Formula; Space group; Functional; Result
ThBiSb; Pnma; r2SCAN+rVV10; theoretical band gap 0.00 eV
ZnCdGe2P4; I-4; r2SCAN; bulk modulus 79 GPa
SnIn2ZnN4; Pmn21; r2SCAN+rVV10; theoretical least direct gap 0.25 eV
Mg3GaO; Pm-3m; PBEsol; net magnetic moment 0.00 μB/atom